Calculated properties

DFT (r2SCAN) predicts that HgSb2SeSCl2 (Cm) (-2% biaxial strain in the (100) plane) has an energy relative to the unstrained structure of 2.513 meV/atom and an average in-plane normal stress (+ tensile, − compressive) of -0.642 GPa.
PET-MAD-S 1.6 (machine-learned potential) gives TaTiMoPd intermetallic (P4mm, no. 99) (strained +1.5% in shear between [100] and [001]) an energy relative to the unstrained structure of 0.796 meV/atom and a shear stress of 0.965 GPa.
SevenNet-0 (machine-learned potential) predicts that Pd3Si4 (palladium silicide) (C2/m, no. 12) ((100)-plane biaxial strain: +3%, cell clamped out of plane) has an energy relative to the unstrained structure of 24.80 meV/atom and an average in-plane normal stress (+ tensile, − compressive) of 7.492 GPa.
PET-OMAD-S (machine-learned potential) predicts that Nb3CN2 (Immm, no. 71) (strained +4.5% in shear between [010] and [001]) has an energy relative to the unstrained structure of 8.581 meV/atom and a shear stress of 5.516 GPa.
DFT (r2SCAN) predicts that rhombohedral LaAlO3 ((10-10) biaxial strain, ε = +2%) has an energy relative to the unstrained structure of 9.195 meV/atom and an average in-plane normal stress (+ tensile, − compressive) of 7.438 GPa.
MACE-MPA-0 (machine-learned potential) gives Mg3WN4 (magnesium tungsten nitride) (C2/m, no. 12) ((001)-plane biaxial strain: +1%, cell clamped out of plane) an energy relative to the unstrained structure of 1.496 meV/atom and an average in-plane normal stress (+ tensile, − compressive) of 1.842 GPa.
DFT (PBEsol) predicts that pyrite-type PbO2 (Pa-3, no. 205) (+1% strain applied along the [111] axis) has an energy relative to the unstrained structure of 0.679 meV/atom and a stress along the uniaxial loading direction (positive for tension) of 1.813 GPa.
PET-OMat-S (machine-learned potential) gives Fe (Fm-3m, no. 225) (+1.5% strain applied along the [111] axis) an energy relative to the unstrained structure of 1.305 meV/atom and a stress along the uniaxial loading direction (positive for tension) of 2.865 GPa.
EAM (force field) predicts that Pd6AuCu intermetallic (P4/mmm, no. 123) (+2.4% strain applied along the [001] axis) has an energy relative to the unstrained structure of 1.909 meV/atom and a stress along the uniaxial loading direction (positive for tension) of 1.774 GPa.
rigid-ion Morse (force field) predicts that Ba2ZnO3 (barium zinc oxide) (Immm, no. 71) (+2% axial strain along [100] at fixed cross-section) has an energy relative to the unstrained structure of 2.064 meV/atom and a stress along the uniaxial loading direction (positive for tension) of 1.866 GPa.
GFN1-xTB (tight binding) predicts that ε-Ti2N (P42/mnm, no. 136) ((110)-plane biaxial strain: +2.4%, cell clamped out of plane) has an energy relative to the unstrained structure of 17.91 meV/atom and an average in-plane normal stress (+ tensile, − compressive) of 8.714 GPa.
SevenNet-0 (machine-learned potential) gives VCu2Ge (vanadium copper germanide) (I4/mmm, no. 139) (+2% axial strain along [110] at fixed cross-section) an energy relative to the unstrained structure of 4.092 meV/atom and a stress along the uniaxial loading direction (positive for tension) of 4.844 GPa.